Calculated properties

Crystal, Space group, System, Theory, Remark, Result, experimental value
rhombohedral BiAlO3, -, +2.4% biaxial strain in the (11-20) plane, DFT-PBEsol, doubtful: two programs disagree under PBEsol, static dielectric constant κ 45, "unstrained BiAlO3 (rhombohedral, R3c): static permittivity 94.2 (ceramic, 298 K)"
Ca2La2O2S3, C2/m, -, DFT (r2SCAN), -, effective mass of electrons 0.98 m_0, -
RbKZn2P2, P-3m1, -, DFT-PBEsol, -, formation energy from the elements -0.4 eV per atom, -
YScO2S, P4mm, -, DFT-PBEsol, -, effective mass of electrons 0.80 m_0, -
Sc2Tl2SSe3, P3m1, -, PET-OMAD-S (machine-learned potential), -, stiffness matrix element C44 26.17 GPa; Poisson's ratio (Hill) 0.273; longitudinal sound velocity v_l (polycrystalline) 3.549 km s⁻¹; transverse elastic wave velocity in the polycrystal 1.982 km s⁻¹; θ_D^el 227.2 K, -
KGaS2, C2/c, -, DFT (r2SCAN), -, static dielectric constant κ 7, -
NbRh5, Cmmm, -1.2% biaxial strain in the (001) plane, HISS, -, cell volume per atom 14 Å^3/atom, -
Ba2ZnTe2F2, P-4m2, -, AM05, -, effective mass of electrons 0.26 m_0, -
SrCo3AlGa, P63/mmc, -, DFT-PBEsol, -, net spin moment 0.4 μB per atom, -
Li4RaSb2, R-3m, +0.5% biaxial strain in the (0001) plane, hybrid DFT (HSE06), -, calculated lowest direct bandgap 1.575 eV; E_strain 0.321 meV atom⁻¹; mean in-plane stress (negative in compression) 0.396 GPa, -
Mg2CdSe3, Cmc21, -, PBEsol+D3(BJ), doubtful: it includes the strain energy of another functional's geometry, formation energy from the elements -0.9 eV per atom, -
FeIr3, P4/mmm, +1.5% biaxial strain in the (001) plane, PBEsol+SOC, -, net spin moment 0.0 μB per atom, -